DFT results

| formula | space group | case | theory | remark | result |
|---|---|---|---|---|---|
| ordered Hf0.5Ti0.5Si | P21/m | (010) surface, 9.2 Å thick film | LDA | - | DOS within ~0.2 eV of EF 0.485 states/eV per atom |
| ordered Mg0.625Zn0.375O | R3m | F dopant on an O site (site 3 of 8), 4.17% F substitution | r2SCAN+D3(BJ)-ATM | doubtful | total spin moment ms of the cell 0.360 μ_B; largest atomic spin magnetic moment 0.014 μ_B |
| SnGeSi2O8 | P1 | - | MACE-MPA-0 (machine-learned potential) | - | average volume per atom 18 Å3/atom |
| NbSiC2 | P3m1 | neutral C vacancy (site 4 of 6), 48-atom cell, from the pure elements | r²SCAN | doubtful: it includes the strain energy of another functional's geometry | E_form 0.5 eV |